crystal	case	theory	remark	initial-state contribution to the Zn 1s binding energy shift from the average over Zn atoms in the defect-free film [eV]	initial-state Zn 1s core-level binding energy shift relative to the same atom in the defect-free structure [eV]
am-InGaZnO4	Zn atom (bonded to 4 O; 3.62 Å from the defect) at interstitial H (charge -1; as H on metal; nearest metals In at 1.8 Å, In at 1.9 Å, Ga at 3.1 Å, Ga at 3.2 Å and Zn at 3.4 Å)	r2SCAN	not checked against measurements; a learned potential made the glass; usually not the lowest form at this charge; includes a lasting rearrangement of the glass; without the cell's charged background, about 0.2 eV higher per unit of positive charge; with the core hole its sign may differ	0.10	-0.43